DFT results

formula, space group, case, theory, result
trigonal Cd₄Zn₂S₃Se₃, No. 156, [112̄0]–[0001] shear strain: +1.5%, DFT-PBEsol, average nearest-neighbor distance ⟨d_NN⟩ 2.481 Å; minimum distance from Cd to its nearest neighbors 2.509 Å; distance from Cd to its farthest first-shell neighbor 2.636 Å
rhombohedral SnSi₆C₇, No. 160, "+2% (112̄0) biaxial strain, out-of-plane dimension fixed", DFT-PBE, average nearest-neighbor distance ⟨d_NN⟩ 1.936 Å; minimum distance from Sn to its nearest neighbors 2.080 Å; distance from Sn to its farthest first-shell neighbor 2.269 Å
tetragonal DyBi₂O₄Br, No. 123, lattice fixed to that of DyBi₂O₄Cl, DFT-PBE, average nearest-neighbor distance ⟨d_NN⟩ 2.415 Å; average distance from the Br site to its 20 nearest neighbors 3.644 Å
tetragonal Fe₂Pt₃Ni₃, No. 115, "-3% (001) biaxial strain, out-of-plane dimension fixed", DFT-PBEsol, average nearest-neighbor distance ⟨d_NN⟩ 2.518 Å; minimum distance from Pt to its nearest neighbors 2.514 Å; distance from Pt to its farthest first-shell neighbor 2.642 Å
rutile germanium(IV) oxide, No. 136, +1.5% axial strain along [001] at fixed cross-section, DFT-PBEsol, average nearest-neighbor distance ⟨d_NN⟩ 1.901 Å; minimum distance from O to its nearest neighbors 1.901 Å; distance from O to its farthest first-shell neighbor 1.918 Å
orthorhombic ZrTi₃N₄, No. 65, "+1.6% (001) biaxial strain, out-of-plane dimension fixed", DFT-r2SCAN, average nearest-neighbor distance ⟨d_NN⟩ 2.167 Å; minimum distance from Ti to its nearest neighbors 2.137 Å; distance from Ti to its farthest first-shell neighbor 2.204 Å
cubic Cu₃Ti₄O₁₂, No. 204, lattice fixed to that of Cu₃Sn₄O₁₂, DFT-r2SCAN, average nearest-neighbor distance ⟨d_NN⟩ 1.962 Å; average distance from the Ti site to its 6 nearest neighbors 2.041 Å
trigonal ScB₂N₃, No. 156, lattice fixed to that of AlB₂N₃, DFT-PBEsol, average nearest-neighbor distance ⟨d_NN⟩ 1.567 Å; average distance from the Sc site to its 4 nearest neighbors 1.900 Å